Simulation summary

Compound	Space group	Case	Functional	Remark	Computed band gap [eV]	measured
Al2Te5	C2/m, #12	-	hybrid DFT (HSE06)	-	1.43	-
CuLiS	F-43m, #216	-	hybrid DFT (HSE06)	-	2.35	CuLiS (phase not stated): optical gap 2.0 eV (indirect transition assumed, sputtered film, optical transmission and reflection)
CrAlScFeTe6	Cm, #8	-	r2SCAN+rVV10	-	0.31	-
Zn3O	C2	-	DFT (r2SCAN)	-	0.00	-
Mo(NH3)4O(OH)·2H2O	Cm, #8	-	hybrid DFT (HSE06)	-	1.66	-
FeCsTe2	I-4m2, #119	-	hybrid DFT (HSE06)	-	1.02	-
Al4C7	R-3m, #166	no spin	r2SCAN+rVV10	-	0.06	-
AlBe2PN4	P-4m2, #115	-	DFT (r2SCAN)	-	1.19	-
TbSb2	P4/nmm	-	r2SCAN+rVV10	4f levels left out	0.00	-
Rh3Fe2Si	P4/nmm, #129	-	DFT (r2SCAN)	-	0.00	-
TeSeO4	P21	-	hybrid DFT (HSE06)	-	4.47	-
BeZnBPN4	I-4, #82	-	DD-RSH-CAM with spin-orbit coupling	-	5.73	-
Ge3N4	P-3m1, #164	-	hybrid DFT (HSE06)	-	3.59	-
BaCu2S2	I4/mmm	-	hybrid DFT (HSE06)	-	1.44	BaCu2S2 (α, Pnma): band gap 2.3 eV
MoN9	I4/m, #87	-	DFT (r2SCAN)	-	0.00	-
Nb3C3Sb	P4/mmm	-	DFT (r2SCAN)	-	0.00	-
Al3ScO6	P-1, #2	-	DFT (r2SCAN)	-	5.05	-
IrNi2Fe2	C2/m, #12	-	DFT (r2SCAN)	-	0.00	-
CoZr3	Cmcm, #63	-	DFT-PBEsol	-	0.00	-
K3NaAg4N4O12F4	Pm, #6	-	DFT (r2SCAN)	-	2.04	-
Nb2SeS2	P-1, #2	-	r2SCAN+rVV10	-	0.00	-
GeSiS	C2/c, #15	-	r2SCAN+rVV10	-	1.32	-
Na2O	Fm-3m, #225	-	hybrid DFT (HSE06)	-	3.50	-
CaSeO4	C2/c, #15	-	hybrid DFT (HSE06)	-	2.95	-